DFT results

compound, symmetry, case, functional, remark, result
SrZrF6, Fm-3m, -, r²SCAN, without LO-TO splitting, highest-frequency Γ mode without LO–TO splitting 617 1/cm
CsSiSe3, P-1, -, PET-MAD-S 1.6+D3(BJ) (machine-learned potential), -, V/N 31.9 Å³/atom
La2CuSi, Fm-3m, -, r2SCAN+D3(BJ), -, formation energy from the elements -0.40 eV/atom
As2Ba2Mg2O, "I4/mmm, #139", -, HSE06, -, V/N 23.7 Å³/atom
Ge3Ni4Ti, "Im-3m, #229", -, mBEEF, -, density of states N(E) averaged over approximately EF ± 0.2 eV 0.711 states/eV per atom
O4SbW, "Pnc2, #30", cell parameters taken from WBiO4, r²SCAN, -, density of states N(E) averaged over approximately EF ± 0.4 eV 0.282 states/eV per atom; maximum zone-centre vibrational frequency of the computational cell 975.7 1/cm
AgCuO2, "Pmna, #53", -, rSCAN, -, density of states N(E) averaged over approximately EF ± 0.2 eV 0.481 states/eV per atom
CaI4Li2, "Cmmm, #65", -, PBEsol, -, hole effective mass mh* harmonically averaged over directions 0.634 m_0; Voigt–Reuss–Hill shear modulus 10.31 GPa; Young's modulus (Voigt–Reuss–Hill average) 25.79 GPa; Voigt-Reuss-Hill Poisson ratio ν_VRH 0.250; polycrystalline longitudinal elastic wave velocity vl 2.705 km/s
MgHgTeSe, Cm, -, PBEsol, -, V/N 30.4 Å³/atom
Ti3Co6NiPt2, C2/m, -, AM05, -, net spin moment 0.45 μB per atom
CaTlSbBr2Cl4, C2, -, LDA, doubtful: it includes the strain energy of another functional's geometry, formation energy from the elements -1.49 eV/atom
W2N, Pmmn, -, PBEsol, -, calculated VBM–CBM gap 0.00 eV
C4MoSi2V, "P3m1, #156", -, PET-OMat-S (machine-learned potential), -, bulk modulus B0 202 GPa
PbHfO3 (lead hafnate), "R3c, #161", -, r²SCAN, -, average electronic part of the relative permittivity 5.420; orientationally averaged refractive index in the long-wavelength limit 2.328; Δn (ne − no) -0.037
ordered Mg0.5Hg0.5S, "Cm, #8", -, PBEsol, without LO-TO splitting, highest-frequency Γ mode without LO–TO splitting 339 1/cm
BaSr3O4, Cmmm, -, TPSS, -, formation energy from the elements -2.72 eV/atom